Simulation summary

| crystal | symmetry | theory | remark | theoretical energy gap [eV] |
|---|---|---|---|---|
| Sm3Sc(HO2)(SeO4)4(OH)3·4H2O | P1, triclinic | HSE06 | 4f levels left out | 4.57 |